Compound & Case & Functional & Remark & Result \\
\hline
O-deficient orthorhombic Pca2_1 Hf0.5Zr0.5O2 with uncompensated vacancies on 3.12% of the O sites & clamped to the polar phase's (111) plane at 0% biaxial strain, in its own lowest orientation, one quasi-random Hf16Zr16O62 cell & r2SCAN+rVV10 & not checked against measurements & energy relative to the polar Pca21 film 0.0 meV per formula unit \\
O vacancy in amorphous In-Ga-Sn-Zn oxide (In:Ga:Sn:Zn = 2:1:1:2) & mean over sites, Fermi level at the conduction band minimum, against ½O2 & hybrid DFT (HSE06) & a learned potential made the glass; not checked against measurements & formation energy (charge +2) 2.75 eV \\